Q: What does r2SCAN give for Zn2AuRh (No. 123)?
A: The volume is 14.4 Å³/atom.

Task: estimate the r2SCAN result for Rh3Pt (C2/m).
Answer: volume 14.1 Å³/atom